Calculated properties

| Compound | Symmetry | System | Method | CBM depth below vacuum [eV] |
|---|---|---|---|---|
| (112̄0) Cu₂YLaO₄ surface | P3̄m1 | 7.3 Å film | r2SCAN | 1.48 |